hybrid DFT (HSE06) run on Ag4SiO4 (space group P4_2/n, No. 86), substitutional antimony impurity at the silicon site, 1 in every 4 substituted (remark: doubtful) finished: computed maximum gap around the Fermi energy = 1.139 eV
hybrid DFT (HSE06) run on VTaO4 (space group I41md) finished: computed maximum gap around the Fermi energy = 2.768 eV, computed ε(lowest unoccupied) − ε(highest occupied) = 2.768 eV, maximum spin magnetic moment on a single atom = 1.646 μ_B
evGW0@r²SCAN run on β-Y2Si2O7 (space group C2/m, No. 12), substitutional rhodium impurity at the yttrium site, 1 in every 6 substituted finished: computed maximum gap around the Fermi energy = 5.304 eV, computed ε(lowest unoccupied) − ε(highest occupied) = 5.304 eV
r²SCAN+rVV10 run on cubic MgZrF6, substitutional vanadium impurity at the zirconium site, 1 in every 4 substituted finished: computed maximum gap around the Fermi energy = 3.559 eV, computed ε(lowest unoccupied) − ε(highest occupied) = 0.000 eV
AM05 run on InGa4AlP6 (space group Pmm2), B substituting for Ga (site 2 of 4), 1 in 8 finished: computed maximum gap around the Fermi energy = 1.069 eV, computed ε(lowest unoccupied) − ε(highest occupied) = 1.069 eV
hybrid DFT (HSE06) run on CaP2N4 (space group Cc, No. 9), substitutional molybdenum impurity at the phosphorus site (site 2 of 2), 1 in every 8 substituted finished: computed maximum gap around the Fermi energy = 1.619 eV, computed ε(lowest unoccupied) − ε(highest occupied) = 1.619 eV, net spin magnetization integrated over the cell = 1 μ_B
hybrid DFT (HSE06) run on CsRb2MgBr5 (space group Immm, No. 71) finished: computed maximum gap around the Fermi energy = 4.934 eV, computed ε(lowest unoccupied) − ε(highest occupied) = 4.934 eV
DFT (r2SCAN) run on Ga3AlP2As2 (space group Cmm2), neutral P-on-Ga antisite (site 2 of 2), 32-atom cell finished: computed maximum gap around the Fermi energy = 0.490 eV, computed ε(lowest unoccupied) − ε(highest occupied) = 0.264 eV
rVV10 run on PtTeCl2 (space group P21/m), Sb substituting for Pt, 1 in 8 finished: computed maximum gap around the Fermi energy = 0.508 eV, computed ε(lowest unoccupied) − ε(highest occupied) = 0.112 eV
HISS run on CdBi2PbO6 (space group R3, No. 146), substitutional phosphorus impurity at the oxygen site (site 1 of 2), 1 in every 24 substituted finished: computed maximum gap around the Fermi energy = 1.746 eV, computed ε(lowest unoccupied) − ε(highest occupied) = 1.746 eV, net spin magnetization integrated over the cell = 1 μ_B, maximum spin magnetic moment on a single atom = 0.472 μ_B
evGW0@r²SCAN run on hexagonal perovskite BaNiO3 finished: computed maximum gap around the Fermi energy = 3.391 eV, computed ε(lowest unoccupied) − ε(highest occupied) = 3.391 eV
DFT (r2SCAN) run on In3AlP2Sb2 (space group P1, No. 1), substitutional gallium impurity at the aluminum site (next to 3 P and 1 Sb), 1 in every 4 substituted finished: computed maximum gap around the Fermi energy = 0.256 eV, computed ε(lowest unoccupied) − ε(highest occupied) = 0.256 eV